{"formula": "Mg3GeTe4", "sg": "I-42m", "xc": "r2SCAN+rVV10", "mean net atomic charge of Mg from Bader analysis [e]": 1.60, "mean net atomic charge of Ge from Bader analysis [e]": 0.51, "mean net atomic charge of Te from Bader analysis [e]": -1.33}
{"formula": "Y2Rh4GaGe3", "sg": "P-4m2", "xc": "r2SCAN", "ΔEf [eV atom⁻¹]": -0.93}
{"formula": "ZnCoPu2O8", "sg": "Cmmm", "xc": "r2SCAN+U", "largest spin magnetic moment in an atom-centered sphere [μ_B]": 2.51}
{"formula": "ZnMnSnO4", "sg": "P4_122", "xc": "r2SCAN+U", "hole effective mass in the ab plane [m0]": 8.0, "hole effective mass along c [m0]": 4.9}
{"formula": "Mn3FeCo4", "sg": "P4/mmm", "xc": "r2SCAN", "zz component of the Fe electric-field-gradient tensor in its principal axis system [×10²¹ V/m²]": -0.28, "EFG asymmetry (Fe)": 0.00}
{"formula": "La2PdPtGe4", "sg": "Amm2", "xc": "r2SCAN", "plasma frequency ωp [eV]": 4.06, "vF,rms [×10⁵ m/s]": 6.38, "resistivity–mean free path product (ρλ) [×10⁻¹⁶ Ω m²]": 20.0, "smallest intraband plasma frequency [eV]": 2.70, "largest intraband plasma frequency [eV]": 4.74, "ρ0λ along the best axis [×10⁻¹⁶ Ω m²]": 15.4}
{"formula": "MnCu2Zn", "sg": "Fm-3m", "xc": "r2SCAN", "elastic constant C11 [GPa]": 136, "elastic constant C12 [GPa]": 118, "elastic constant C44 [GPa]": 97.3}
{"formula": "Cs2AgU3S8", "sg": "Cm", "xc": "r2SCAN+rVV10", "DOS at the Fermi level (SOC included) [per eV per atom]": 0.15}